compound; functional; remark; Eth (thermochemical, 0 K) [eV]
gas-phase DI process e⁻ + SiCl₂(OH)₂ → 2e⁻ + SiCl₂(OH)⁺ + OH; B2GP-PLYP-D3(BJ)//ωB97X-D3(BJ); not checked against measurements; 13.07
gas-phase dissociative ionization e⁻ + AlH3(SMe2) → AlH3 + Me2S⁺ + 2 e⁻; r2SCAN-D4//ωB97X-D3(BJ); not checked against measurements; 9.36